Calculated properties

Calculations on the reaction [CH3S]* + HfCl4 → Cl* + [CH3S]HfCl3 at a full inhibitor layer of methanethiol (bound by MeSH + OH* → CH3S* + H2O; 3.3 per nm²) on amorphous HfO2 surface with an OH density of 6.7 nm⁻² (1.19 nm² cell) with optB88-vdW//r²SCAN+rVV10 (remark: not checked against measurements; in the adsorbed product the ligand only bridges to the surface; one patch of a glass that a learned potential made) yield a reaction energy before product desorption, relative to the separated reactants of -1.14 eV.